DFT results

Formula  Symmetry  Method  Result
PdPt$_5$Y$_4$  C2/m, #12  r2SCAN meta-GGA  unscreened Drude ħω_p 3.47 eV; minimum Drude plasma frequency over polarization directions 3.09 eV; energy of the lowest plasmon mode 10.86 eV; solar absorptivity of the opaque material 44 %; daylight transmittance of a 10 nm film 26 %; spectral width of the hyperbolic regime 0.00 eV
Ca2InGa  Fm-3m  r2SCAN meta-GGA  unscreened Drude ħω_p 6.37 eV; energy of the lowest plasmon mode 11.19 eV; quasi-static Q$_{LSPR}$ (−ε$_1$/ε$_2$) at 633 nm 1.2; solar absorptivity of the opaque material 31 %; daylight transmittance of a 10 nm film 42 %; interband ε$_2$ averaged over 800–2500 nm 13
Pd$_6$ZnZr  P4/mmm, #123  r2SCAN meta-GGA  unscreened Drude ħω_p 4.01 eV; minimum Drude plasma frequency over polarization directions 3.87 eV; energy of the lowest plasmon mode 9.75 eV; solar absorptivity of the opaque material 42 %; daylight transmittance of a 10 nm film 14 %; spectral width of the hyperbolic regime 0.00 eV
BaZn2Al4  Cmmm  r2SCAN meta-GGA  unscreened Drude ħω_p 5.87 eV; minimum Drude plasma frequency over polarization directions 3.90 eV; energy of the lowest plasmon mode 12.09 eV; quasi-static Q$_{LSPR}$ (−ε$_1$/ε$_2$) at 633 nm 0.75; solar absorptivity of the opaque material 28 %; daylight transmittance of a 10 nm film 18 %
Ag$_2$GaMgSr  Imm2, #44  r2SCAN meta-GGA  unscreened Drude ħω_p 5.47 eV; minimum Drude plasma frequency over polarization directions 4.85 eV; energy of the lowest plasmon mode 9.05 eV; quasi-static Q$_{LSPR}$ (−ε$_1$/ε$_2$) at 633 nm 1.2; solar absorptivity of the opaque material 28 %; daylight transmittance of a 10 nm film 38 %
Ba$_3$O$_9$PaPb$_2$  P$\bar{3}$m1, #164  r2SCAN meta-GGA  unscreened Drude ħω_p 1.75 eV; minimum Drude plasma frequency over polarization directions 0.70 eV; energy of the lowest plasmon mode 0.88 eV; interband absorption edge 1.28 eV; energy width of the transparent range above the plasmon 0.40 eV; solar absorptivity of the opaque material 81 %
NdTlZn  P6$_3$/mmc, #194  r2SCAN meta-GGA  unscreened Drude ħω_p 3.18 eV; minimum Drude plasma frequency over polarization directions 2.02 eV; energy of the lowest plasmon mode 11.67 eV; solar absorptivity of the opaque material 45 %; daylight transmittance of a 10 nm film 31 %; spectral width of the hyperbolic regime 0.00 eV
HfK$_2$S$_4$Y  P2/m, #10  r2SCAN meta-GGA  unscreened Drude ħω_p 2.69 eV; minimum Drude plasma frequency over polarization directions 1.31 eV; energy of the lowest plasmon mode 1.52 eV; energy width of the transparent range above the plasmon 1.83 eV; solar absorptivity of the opaque material 73 %; daylight transmittance of a 10 nm film 90 %
La$_2$Rh$_4$ScSi$_3$  P$\bar{4}$m2, #115  r2SCAN meta-GGA  unscreened Drude ħω_p 3.41 eV; minimum Drude plasma frequency over polarization directions 2.90 eV; energy of the lowest plasmon mode 15.24 eV; solar absorptivity of the opaque material 48 %; daylight transmittance of a 10 nm film 28 %; spectral width of the hyperbolic regime 0.00 eV
Ti3Ta3Pt2  R32  r2SCAN meta-GGA  unscreened Drude ħω_p 3.50 eV; energy of the lowest plasmon mode 16.49 eV; quasi-static Q$_{LSPR}$ (−ε$_1$/ε$_2$) at 633 nm 0.20; solar absorptivity of the opaque material 35 %; daylight transmittance of a 10 nm film 12 %; spectral width of the hyperbolic regime 0.00 eV
Fe$_5$Pd  Cmmm, #65  r2SCAN meta-GGA  unscreened Drude ħω_p 6.54 eV; minimum Drude plasma frequency over polarization directions 6.42 eV; quasi-static Q$_{LSPR}$ (−ε$_1$/ε$_2$) at 633 nm 0.32; solar absorptivity of the opaque material 35 %; daylight transmittance of a 10 nm film 27 %; spectral width of the hyperbolic regime 0.00 eV
AuNSc$_3$  R$\bar{3}$c, #167  r2SCAN meta-GGA  unscreened Drude ħω_p 2.88 eV; minimum Drude plasma frequency over polarization directions 2.68 eV; energy of the lowest plasmon mode 12.35 eV; solar absorptivity of the opaque material 57 %; daylight transmittance of a 10 nm film 38 %; spectral width of the hyperbolic regime 0.00 eV